DFT results

Task: estimate the r2SCAN with HSE06 band edges result for Cl on O's site in V2O5 in Cc (site 4a at 0.52 0.16 0.02).
Answer: photoluminescence linewidth at 300 K for recombination of a valence-band hole with the defect in charge state 0 0.55 eV

Task: estimate the r2SCAN result for a neutral missing Zn atom in B4 zinc oxide (μ_Zn at the Zn-rich limit).
Answer: E_form 6.11 eV

Task: estimate the r2SCAN with HSE06 band edges result for Cl incorporated on the Se sublattice in RuAsSe in No. 4 (Wyck. 2a, frac. coords. 0.35 0.88 0.88, most defect-favoring growth limit) (remark: further charges may be stable).
Answer: ΔEf(q = +1) with the Fermi energy at the VBM 0.11 eV and ΔEf(q = 0) with the Fermi energy at the VBM 1.49 eV

Q: What does r2SCAN give for a (100) slab of Eu₂Os₃B₅ in No. 5 (Eu termination above B)?
A: The specific surface energy is 1.50 J m⁻².

Q: What does r2SCAN give for the (10-10) surface of CeGa2 in P6/mmm (ending in Ga over Ce)?
A: The specific surface energy is 1.53 J m⁻².

Task: estimate the r2SCAN with HSE06 band edges result for Al incorporated on the Sn sublattice in NASICON-type RbSn₂(PO₄)₃ (Wyckoff site 6c, atomic coordinates 0, 0, 0.15) (remark: further charges may be stable).
Answer: luminescence band width at 300 K for capture of an electron by the defect with charge 0 0.89 eV

Task: estimate the DD-RSH-CAM result for a native Ge interstitial in SnGeO₄ in No. 109 (remark: further charges may be stable).
Answer: (2+/4+) transition level above the valence band 2.86 eV, (2+/4+) transition level below the conduction band 1.50 eV, (+/2+) double donor level above the valence band 4.30 eV, (+/2+) double donor level below the conduction band 0.06 eV, (0/+) donor level above the valence band 4.35 eV and (0/+) donor level below the conduction band 0.01 eV

Q: What does HSE06 give for a (100) slab of Y₂Ag₃BiS₆ in No. 12 (YAgS₂ termination above YAgS₂, from the bulk band edges)?
A: The ionization potential (IP) is 5.13 eV.

Q: What does r2SCAN give for a neutral Si vacancy in ZrSi2 in Pnma (site 4c at 0.17 0.25 0.82, Si-rich)?
A: The E_form is 1.48 eV.

Q: What does r2SCAN give for a (110) slab of SrLaO₂(O₂) in No. 8 (O termination above O and Sr and, on the other side, La termination above O)?
A: The avg. surface energy γs is 0.90 J m⁻² and the mean tensile surface stress averaged over in-plane directions is 0.1 N/m.

Q: What does r2SCAN give for the (001) surface of Ta3PdCu in I4mm (ending in Pd over Ta)?
A: The E_vac − EF is 4.42 eV.

Task: estimate the HSE06 result for a (101̄0) slab of rhombohedral barium titanate (half a plane of O termination above BaTiO, from the bulk band edges).
Answer: electron affinity χ 3.05 eV
In experiments on BaTiO3 (P4mm), the electron affinity is 3.82 eV.

Task: estimate the r2SCAN result for Ca on Al's site next to O on N's site in wurtzite AlN in P63mc.
Answer: (0/+) donor level above the valence band 0.06 eV

Q: What does r2SCAN give for a neutral S vacancy in BaAg2SnS4 in I222 (S-rich)?
A: The formation energy of the unrelaxed defect is 2.60 eV and the change in total magnetization is 0.0 Bohr magnetons.

Task: estimate the HSE06 result for a pair made of an interstitial H atom and Mg incorporated on the Al sublattice in θ-alumina in No. 12 (remark: shallow levels aren't counted).
Answer: most positive stable charge state 1 e and most negative thermodynamically stable charge state -2 e

Task: estimate the r2SCAN with HSE06 band edges result for N incorporated on the Sb sublattice in half-Heusler HfCoSb in No. 216 (remark: further charges may be stable).
Answer: (4-/3-) transition level above the valence band 1.11 eV and (4-/3-) transition level below the conduction band 0.36 eV